Calculated properties

r²SCAN+rVV10 predicts that Ti2Ge [P4/nmm] has a density of states within about 0.2 eV of the Fermi energy of 0.836 states/eV per atom. MN15-L gives ordered Ga0.5Al1.5NBi [Cmm2] (keeping the GaAl3N2Sb2 lattice) a density of states within about 0.2 eV of the Fermi energy of 0.218 states/eV per atom. r2SCAN predicts that YTe [P4/nmm] (on the lattice of ScTe) has a density of states within about 0.2 eV of the Fermi energy of 0.461 states/eV per atom, a ⟨v_F⟩ of 5.331 10⁵ m/s, a free-carrier plasma energy averaged over all directions of 3.881 eV, a free-carrier plasma energy in the ab plane of 4.560 eV, a c-axis unscreened plasma energy of 1.901 eV and a direction-averaged resistivity scaling figure of merit (ρ_0λ) of 19.35 10⁻¹⁶ Ω m². vdW-DF3-opt2 gives ZrAgAu4 [F-43m] (keeping the ZrAgCu4 lattice) a density of states within about 0.2 eV of the Fermi energy of 0.380 states/eV per atom. SCAN gives Ba2TiMnSe6 [P-3m1] (+2.25% isotropic strain within the (0001) plane) (remark: not the ground state) a density of states within about 0.2 eV of the Fermi energy of 0.176 states/eV per atom, an electron spin polarization in an energy window around E_F of 20.49 % and a maximum local spin moment of 3.243 μ_B. r2SCAN predicts that Ba2TaO4 [I4/mmm] (under 2 GPa pressure) has a density of states within about 0.2 eV of the Fermi energy of 0.297 states/eV per atom. PBEsol gives NbVCu2Ge4 [P4mm] a density of states within about 0.2 eV of the Fermi energy of 0.307 states/eV per atom, a G_Hill of 85.82 GPa, a Young's modulus (Voigt–Reuss–Hill average) of 216.9 GPa, a C11 of 249.2 GPa, a C12 of 123.7 GPa and a C13 of 99.84 GPa. HSE06 predicts that SnWSSe3 [P3m1] (on the lattice of TiWSSe3) has a density of states within about 0.2 eV of the Fermi energy of 0.153 states/eV per atom. HSE06 gives ZrHf2B6 [P6/mmm] a density of states within about 0.2 eV of the Fermi energy of 0.083 states/eV per atom. vdW-DF-C09 predicts that Ta2Rh [I4/mcm] has a density of states within about 0.2 eV of the Fermi energy of 0.731 states/eV per atom. WC gives Cu2SnGeTe4 [Fmm2] (on the lattice of Na2SnGeTe4) a density of states within about 0.2 eV of the Fermi energy of 0.451 states/eV per atom. r2SCAN predicts that Ta2NbMoC3 [R3m] has a density of states within about 0.2 eV of the Fermi energy of 0.433 states/eV per atom. PBEsol predicts that Ti3Si [Pm-3n] has a density of states within about 0.2 eV of the Fermi energy of 1.468 states/eV per atom. SCAN+rVV10 predicts that Ir2RhAl3 [Cmmm] (+2% biaxial strain in the (001) plane, other dimensions held) has a density of states within about 0.2 eV of the Fermi energy of 0.337 states/eV per atom, a ΔE vs. the undeformed cell of 18.02 meV atom⁻¹ and a ⟨σ_∥⟩ (tension positive) of 10.69 GPa. HSE12 predicts that Ta4RhAu3 [I4/mmm] has a density of states within about 0.2 eV of the Fermi energy of 0.337 states/eV per atom. PBEsol predicts that Fe6ZnGe [P4/mmm] (+1.6% biaxial strain in the (001) plane, other dimensions held) has a density of states within about 0.2 eV of the Fermi energy of 0.524 states/eV per atom, an electron spin polarization in an energy window around E_F of -16.86 %, a maximum local spin moment of 2.487 μ_B, a ΔE vs. the undeformed cell of 6.845 meV atom⁻¹ and a ⟨σ_∥⟩ (tension positive) of 5.985 GPa. HSE12s gives BaMgRh2N2 [P4/mmm] a density of states within about 0.2 eV of the Fermi energy of 0.270 states/eV per atom, a G_Hill of 37.87 GPa, a Young's modulus (Voigt–Reuss–Hill average) of 100.9 GPa, a C11 of 119.9 GPa, a C12 of 36.76 GPa and a C13 of 38.59 GPa. HISS gives MgScSi2 [P4/mmm] (keeping the MgScGe2 lattice) a density of states within about 0.2 eV of the Fermi energy of 0.385 states/eV per atom. HSE06 predicts that Ga2AlN2As [P3m1] has a density of states within about 0.2 eV of the Fermi energy of 0.091 states/eV per atom. r2SCAN predicts that ScZrN [P-6m2] has a density of states within about 0.2 eV of the Fermi energy of 0.336 states/eV per atom, a free-carrier plasma energy averaged over all directions of 2.179 eV, a free-carrier plasma energy in the ab plane of 2.485 eV, a c-axis unscreened plasma energy of 1.374 eV, a direction-averaged resistivity scaling figure of merit (ρ_0λ) of 34.90 10⁻¹⁶ Ω m² and an ab-plane ρ × λ of 29.44 10⁻¹⁶ Ω m². TM predicts that TiRuCN [Pmm2] has a density of states within about 0.2 eV of the Fermi energy of 0.586 states/eV per atom and a ⟨v_F⟩ of 2.133 10⁵ m/s. HSE06 predicts that MgMnCo2 [P4/mmm] (-0.75% isotropic strain within the (001) plane) (remark: doubtful: it relaxed to a cell whose proportions differ from the given one's by over 8%) has a density of states within about 0.2 eV of the Fermi energy of 0.403 states/eV per atom, an electron spin polarization in an energy window around E_F of -28.78 %, a maximum local spin moment of 4.110 μ_B, a ΔE vs. the undeformed cell of 0.470 meV atom⁻¹ and a ⟨σ_∥⟩ (tension positive) of -0.841 GPa. PBEsol gives TiCd2Sn [P4/mmm] a density of states within about 0.2 eV of the Fermi energy of 0.491 states/eV per atom, a ⟨v_F⟩ of 4.566 10⁵ m/s, a G_Hill of 40.95 GPa, a Young's modulus (Voigt–Reuss–Hill average) of 106.7 GPa, a C11 of 145.7 GPa and a C12 of 70.08 GPa. HSE06 gives Pt2In2B [Immm] a density of states within about 0.2 eV of the Fermi energy of 0.250 states/eV per atom.